## Al4ZnMgO8 in Cm, under biaxial strain of +1.5% in the (001) plane
SevenNet-l3i5 (machine-learned potential) results
energy relative to the unstrained structure: 3.445 meV atom⁻¹
average in-plane stress (tensile positive): 3.644 GPa

## Al3P2As in P3m1, ε_[0001] = +0.5%, uniaxial
PBEsol results
energy relative to the unstrained structure: 0.212 meV atom⁻¹
uniaxial stress σ (positive in tension): 0.692 GPa

## BiPF10 in P-1, under biaxial strain of +2% in the (010) plane
PBE+D3(BJ) results
energy relative to the unstrained structure: 0.402 meV atom⁻¹
average in-plane stress (tensile positive): 0.290 GPa

## TiMoN2 in P-6m2, -3% biaxial strain in the (10-10) plane, other dimensions held
PET-OMat-S (machine-learned potential) results
energy relative to the unstrained structure: 46.36 meV atom⁻¹
average in-plane stress (tensile positive): -26.95 GPa

## SnMgGe2Sb4 in Cm, ε_[010] = -3%, uniaxial
LDA results
remark: doubtful
energy relative to the unstrained structure: 8.947 meV atom⁻¹

## Cd2MgSSe2 in Imm2, -3.6% biaxial strain parallel to (001), zero out-of-plane strain
PET-OMAD-S (machine-learned potential) results
energy relative to the unstrained structure: 25.29 meV atom⁻¹
average in-plane stress (tensile positive): -4.659 GPa

## ScInO3 in R32, -3% biaxial strain in the (0001) plane
RPBE results
energy relative to the unstrained structure: 22.71 meV atom⁻¹
average in-plane stress (tensile positive): -9.480 GPa

## WS2, ultrathin sheet, biaxial in-plane strain ε = +2%
CHGNet 0.3.0+D3(BJ) (machine-learned potential) results
energy relative to the unstrained structure: 11.86 meV atom⁻¹
avg. in-plane σ_2D (tension > 0): 3.006 N/m

## Mo2S3Te in P-6m2, under biaxial strain of +1% in the (0001) plane
PBE+D3(BJ) results
energy relative to the unstrained structure: 2.503 meV atom⁻¹
average in-plane stress (tensile positive): 2.345 GPa

## 2H-SnS2, +1% biaxial strain parallel to (0001), zero out-of-plane strain
vdW-DF-cx results
energy relative to the unstrained structure: 2.180 meV atom⁻¹
average in-plane stress (tensile positive): 1.464 GPa

## InGaO3 in R3c, -3% biaxial strain in the (0001) plane
PBEsol results
energy relative to the unstrained structure: 25.99 meV atom⁻¹
average in-plane stress (tensile positive): -12.61 GPa

## ZrGa2-type Al2Ti, ε_[100] = -1.2%, uniaxial
PET-OMat-S (machine-learned potential) results
energy relative to the unstrained structure: 0.936 meV atom⁻¹
uniaxial stress σ (positive in tension): -1.584 GPa

## In8CuAg3 in C222, ε_[100] = -0.8%, uniaxial
PET-OMat-S (machine-learned potential) results
energy relative to the unstrained structure: 0.141 meV atom⁻¹
uniaxial stress σ (positive in tension): -0.242 GPa

## WMoSe4, sheet, +0.75% uniaxial strain along a shortest lattice vector
SevenNet-l3i5 (machine-learned potential) results
energy relative to the unstrained structure: 0.378 meV atom⁻¹
uniaxial stress (tension positive): 0.501 N/m

## Ni6PtCo3Fe2 in Pm, under biaxial strain of -1% in the (010) plane
SevenNet-0 (machine-learned potential) results
energy relative to the unstrained structure: 1.211 meV atom⁻¹
average in-plane stress (tensile positive): -1.732 GPa

## Au2ClBr in I41md, under biaxial strain of -1.2% in the (001) plane
SevenNet-0+D3(BJ) (machine-learned potential) results
energy relative to the unstrained structure: 0.643 meV atom⁻¹
average in-plane stress (tensile positive): -0.352 GPa

## monoclinic InSe, under biaxial strain of +3.6% in the (001) plane
PBE+D3(BJ) results
energy relative to the unstrained structure: 14.08 meV atom⁻¹
average in-plane stress (tensile positive): 2.515 GPa

## InTi2CN2 in Cm, +2% axial strain along [100] at fixed cross-section
PBE results
energy relative to the unstrained structure: 2.528 meV atom⁻¹
uniaxial stress σ (positive in tension): 3.661 GPa

## SnHfS2Te2, ultrathin sheet, uniaxially strained in-plane by +3%, normal to a shortest lattice vector
PBEsol results
remark: doubtful
energy relative to the unstrained structure: 4.992 meV atom⁻¹

## ZnMgO2 in Pmmn, under biaxial strain of -1% in the (010) plane
rigid-ion Morse (force field) results
energy relative to the unstrained structure: 2.078 meV atom⁻¹
average in-plane stress (tensile positive): -3.667 GPa

## LiC in Immm, under biaxial strain of +1.5% in the (001) plane
MACE-MPA-0 (machine-learned potential) results
energy relative to the unstrained structure: 2.348 meV atom⁻¹
average in-plane stress (tensile positive): 2.071 GPa

## NbLi3S4 in P-43m, under biaxial strain of +2.25% in the (001) plane
PET-OMat-S (machine-learned potential) results
energy relative to the unstrained structure: 2.657 meV atom⁻¹
average in-plane stress (tensile positive): 0.634 GPa

## MoRu4NbC6 in P-6m2, ε_[0001] = +4.5%, uniaxial
MACE-MPA-0 (machine-learned potential) results
energy relative to the unstrained structure: 32.25 meV atom⁻¹
uniaxial stress σ (positive in tension): 23.54 GPa

## SnTiBa2O6 in P4/mmm, under biaxial strain of -1.5% in the (110) plane
PBEsol results
energy relative to the unstrained structure: 6.734 meV atom⁻¹
average in-plane stress (tensile positive): -5.285 GPa

## PbSiC2 in P3m1, -1.5% biaxial strain parallel to (10-10), zero out-of-plane strain
PW91 results
energy relative to the unstrained structure: 7.120 meV atom⁻¹
average in-plane stress (tensile positive): -5.412 GPa

## HfTi3O8 in C222, +4.5% biaxial strain in the (010) plane
PBEsol results
remark: doubtful
energy relative to the unstrained structure: 42.07 meV atom⁻¹

## In4Al2B2Sb3As5 in Amm2, +1.12% shear strain between [100] and [010]
r2SCAN results
energy relative to the unstrained structure: 0.238 meV atom⁻¹
τ_shear: 0.266 GPa

## WMo2Pt6 in C2/m, -1.6% uniaxial strain along [001]
PET-OMat-S (machine-learned potential) results
energy relative to the unstrained structure: 5.055 meV atom⁻¹
uniaxial stress σ (positive in tension): -6.629 GPa

## rock-salt HfC, under biaxial strain of +1% in the (001) plane
SevenNet-0 (machine-learned potential) results
energy relative to the unstrained structure: 4.560 meV atom⁻¹
average in-plane stress (tensile positive): 5.670 GPa

## TaAlO4 in C2/c, under biaxial strain of +2.25% in the (001) plane
SevenNet-0 (machine-learned potential) results
energy relative to the unstrained structure: 2.471 meV atom⁻¹
average in-plane stress (tensile positive): -0.979 GPa

## Zn2SSe in P-4m2, +3% biaxial strain in the (100) plane, other dimensions held
PET-MAD-S 1.6 (machine-learned potential) results
energy relative to the unstrained structure: 17.86 meV atom⁻¹
average in-plane stress (tensile positive): 4.241 GPa

## NbTaNa2O6 in R3, ε_[0001] = -0.5%, uniaxial
PBE results
energy relative to the unstrained structure: 0.210 meV atom⁻¹
uniaxial stress σ (positive in tension): -0.854 GPa